First-principles data

compound	space group	case	theory	remark	result
orthorhombic Se3 Ta1 Tl1	Pnma	(001) surface plane, 7.4 Å film	r2SCAN	-	ionization potential 5.3 eV
scheelite-type lutetium orthovanadate	I41/a	Er_V defect, 1 in 4	PBEsol	-	a-axis length 5.068 Å; c 10.86 Å; average of the 4 shortest interatomic distances from the doping site 2.051 Å; ΔV/V (per-atom volumes) 3.871 %
tetragonal Al1 Ca2 Sr1	P4mm	(110) surface plane, 8.2 Å film	AM05	-	D(E) averaged from about 0.2 eV below to about 0.2 eV above EF 0.932 states/eV per atom
rhombohedral Pd3 Se4	R-3m	Vac_Se^{0} defect (site 1 of 2), 28-atom cell, Pd-rich	HSE06	doubtful: it includes the strain energy of another functional's geometry	E_form 0.8 eV
tetragonal Mg4 Sn3 Zn1	P4/mmm	(110) surface plane, 4.5 Å film	HISS	doubtful: it includes the strain energy of another functional's geometry	γ_surf 0.6 J m-2
tetragonal Ag3 Al4 Ga1 La2	P-4m2	Pb_Ga defect, 1 in 4	r2SCAN+SOC	-	D(E) averaged from about 0.4 eV below to about 0.4 eV above EF 0.417 states/eV per atom
monoclinic Au4 Pd3 Sc2	C2/m	-	PET-OMAD-S (machine-learned potential)	-	enthalpy of formation -0.7 eV atom⁻¹
orthorhombic As1 Rh1 Ti1	Pnma	Hf_Ti defect, 1 in 8	r2SCAN	-	a-axis length 6.391 Å; b lattice parameter 3.824 Å; c 7.417 Å; average of the 15 shortest interatomic distances from the doping site 2.993 Å; ΔV/V (per-atom volumes) 1.105 %
rhombohedral Bi2 Po2 S1	R-3m	-	LDA	without LO-TO splitting	ω_max(Γ) 186 cm-1
tetragonal Al1 Cu1 Rh14	P4/mmm	Vac_Rh^{0} defect (site 2 of 5), 32-atom cell	HSE06	-	D(E) averaged from about 0.4 eV below to about 0.4 eV above EF 0.847 states/eV per atom
FeCo3B4	Pm	-	r2SCAN	-	D(E) averaged from about 0.4 eV below to about 0.4 eV above EF 0.443 states/eV per atom; spin polarization around the Fermi energy -24.79 %; largest atomic spin magnetic moment 1.719 Bohr magnetons
trigonal Co1 O8 Re2	P-3m1	-	r2SCAN+rVV10	-	enthalpy of formation -1.6 eV atom⁻¹